First-principles data

gaseous Pd(acac)⁻, singlet, anion of: (acetylacetonato)palladium; B2GP-PLYP-D3(BJ)//ωB97X-D3(BJ); triplet energy relative to the singlet (without ZPE) 0.46 eV